Computed values

formula & case & theory & remark & position of the +2/+1 charge transition level relative to the valence-band maximum of 4H-SiC [eV] & position of the +1/0 charge transition level relative to the valence-band maximum of 4H-SiC [eV] \\
\hline
P_Si–H complex near the interface between SiO$_2$ and the polar faces of 4H-SiC & 5.8 Å from the SiO$_2$/4H-SiC(0001) Si-face interface (interface 1), on the 4H-SiC side & DFT-r2SCAN & one site in one model; a metastable level in HSE06; the passivant doesn't stay bonded at the defect; the same calculation in HSE06 missed its lab check & 1.58 & 0.42 \\